PBEsol ΔSCF on r2SCAN+rVV10 geometries run on clean CoSi2(111) surface with Si–Co–Si trilayer termination, C atom (bonded to H and 2 C, and to Si and Co of the surface) of intact adsorbed MgCp2, coverage 0.91 per nm² (remark: its lab check passed, but had no case like this; partly dissociated, with a bond stretched by over 18%) finished: BE(C 1s) relative to the Fermi edge with single-line experimental calibration = 284.68 eV
DFT-LDA run on Al-doped rutile TiO2 with 1 Al replacing Ti and 1 interstitial H per 16 formula units, lowest arrangement found, stress-free, space group P1, the ideal rutile cell's axes a ≤ b, single domain at 0 K and fixed strain (remark: the same calculation in r2SCAN+rVV10 missed its lab check; the rutile cell can't hold a distortion that may lower it; functionals disagree over twofold along one direction; undoped rutile TiO2 comes out much too soft) finished: isotropic average of the static dielectric tensor = 138, zero-frequency relative permittivity along a = 96.8, b-axis static dielectric constant = 121, static dielectric constant along c = 197
HSE06 hybrid DFT run on interstitial H in the Si4O5N2/Si(001) interface region, 2.4 Å into the Si from interface 1, bonded to 2 Si at charge +1, bonded to 1 Si at charge -1 (remark: one site in one model; its depth differs with its charge; this method missed its lab check; includes rebonding) finished: mass-weighted atomic displacement on charge capture or emission, ΔQ (+1/-1) = 7.1 amu^½ Å
r2SCAN on r2SCAN+rVV10 geometries run on amorphous Al2O3 with 7.2 OH groups/nm², C atom (in CH3Cl2Si; bonded to 3 H and Si) of reacted SiMeCl3 (split into CH3Cl2Si (on O) and Cl (with no bond to the surface)), coverage 0.90 per nm² (remark: one small patch, and a learned potential made the glass; the surface is metastable, as it has a lower form; other products may be lower) finished: Bader charge on C in the ground state = -0.82 e, atoms-in-molecules (AIM) charge on C with the core vacancy present and its charge counted = -1.42 e, screening electrons gained by the adsorbate with the core hole (Bader count, which overstates charge transfer) = 0.09
optB88-vdW//r2SCAN+rVV10 run on clean TiN(100), reaction Ru(dmbd)(CO)3 → Ru(CO)3* + dmbd* (Ru(dmbd)(CO)3 = tricarbonyl(2,3-dimethylbutadiene)ruthenium) at a full inhibitor layer of trimethoxy(propyl)silane (bound by Si(nPr)(OMe)3 → SiC5H13O2* + CH3O*; 1.7 per nm²), less one molecule per cell,, 1.78 nm² cell (remark: not checked against measurements; its electronic state is in doubt) finished: reaction energy with the products still adsorbed, referenced to the separated reactants = -2.02 eV
PBE0-D3(BJ) run on gas-phase reaction NbBr5 + H2O → NbBr4(OH) + HBr (remark: not checked against measurements; the barrier from the reactants' complex may be much higher) finished: single-step enthalpy barrier at 298 K from separated reactants = 18.6 kJ mol⁻¹, activation entropy at 298 K and 1 bar for a single step, relative to separated reactants = -143 J/(mol K)
DD-PBE0 on HSE06 geometries run on rutile tin dioxide, point defect Mg(Sn), charge -1, spin 1/2, about Cs symmetry, nucleus: Sn with 6 O at 2.01 to 2.08 Å, 4.66 Å from the atom with the most spin finished: spin density integrated over the atom's Voronoi cell = 0.000 electrons
DD-PBE0 run on an O vacancy in amorphous In-Zn oxide (In:Zn = 1:2), mean over samples (remark: a learned potential made the glass; not checked against measurements; some of its traps are shallow in r2SCAN, and may ionise in a larger cell) finished: (+2/0) charge transition level below the conduction band minimum, between the most stable site of each charge state = -0.10 eV
ωB97M-V//r2SCAN+rVV10 run on HfF4(100) surface with one added formula unit of HfF4, reaction HfCl2* + F* + SiCl4(g) → HfCl3* + SiFCl3(g) at the added Hf atom (originally bonded to 6 F), 1.52 nm² cell (remark: not checked against measurements) finished: ΔE_uptake of the ligand = -0.20 eV
r2SCAN+rVV10 run on strained Si0.5Ge0.5(001)-(2×1):H, lattice-matched in plane to Si (strain −2.0%), reaction BH3(g) + H* → BH2* + H2(g) (exchange with a surface group; the two bonds swap partners) at a surface Si atom, 2.36 nm² cell (remark: not checked against measurements; one random arrangement of the alloy; other bonds change too) finished: ΔE_rxn from the separated reactants to the separated products = -0.10 eV, reaction energy excluding product desorption (separated reactants to adsorbed products) = -0.15 eV, desorption energy of the gas-phase product = 0.05 eV
r2SCAN-D4/SMD//B3LYP-D4 run on water attack on cluster-modeled SiCN (Si(OH)3-NHSi(CH3)3) with Si-N bond rupture in aqueous solution, 3 further explicit waters, in pure water, an alternative to the lowest path found, associative path (remark: this method missed its lab check; ωB97M-V's Si-N barriers are far below those from measured etch rates) finished: effective activation Gibbs energy at 25 °C (maximum rise above the lowest preceding minimum, reactants included) = 70.4 kJ mol⁻¹
rev-vdW-DF2 run on an adlayer of Al(CH3) on Rh(211), 1.07 nm² cell finished: electron work function at a surface coverage of 7.5 nm⁻² = 4.79 eV, Bader net charge per adsorbed species (mean) at 7.5/nm² = 1.22 e, electron work function at a surface coverage of 8.4 nm⁻² = 4.76 eV, Bader net charge per adsorbed species (mean) at 8.4/nm² = 1.22 e, electron work function at a surface coverage of 9.4 nm⁻² = 4.66 eV, Bader net charge per adsorbed species (mean) at 9.4/nm² = 1.22 e
CCSD(T)//ωB97X-D3(BJ) run on dissociative electron attachment to gas-phase MnCl(CO)2 yielding Cl⁻ and Mn(CO)2 (remark: not checked against measurements; spin-contaminated) finished: 0 K thermochemical threshold energy = 0.75 eV
HSE06-D3(BJ)//r2SCAN+rVV10 run on amorphous TiO2 with 4.1 OH/nm², tetrakis(dimethylamido)titanium adsorbed on a full inhibitor layer of acetic acid (bound by AcOH + OH* → C2H3O2* + H2O; 4.1 per nm²), less one molecule per cell,, 1.46 nm² cell (remark: not checked against measurements; one patch of a glass that a learned potential made) finished: energy change on adsorption of the intact molecule (negative if bound) = -1.02 eV
RPBE run on titanium monosilicide (TiSi) in Pnma, point defect W(Ti) (remark: not checked against measurements) finished: ΔE_f relative to the most stable W site (Ti-rich limit set by E_f = 0 for a native defect) = 0.99 eV, ΔE_f relative to the most stable W site (Si-rich limit set by E_f = 0 for a native defect) = 0.00 eV, ΔE_f relative to the most stable W site (midpoint chemical potentials) = 0.00 eV
PBEsol on r2SCAN+rVV10 geometries run on Si-for-Hf substitution at the (100)-plane 180° ferroelectric domain wall in o-phase (Pca2_1) HfO2, with the tetragonal pattern kept and the polar layers in register, charge 0, defect at (0, 0, 0) of the non-polar parent's cell, one defect per 51 Å² of wall, wall moving with oxygen staying in its cation tetrahedron (remark: not checked against measurements; depends on the cell's width) finished: intrinsic domain-wall motion barrier (no defect) for the same wall area = 0.321 eV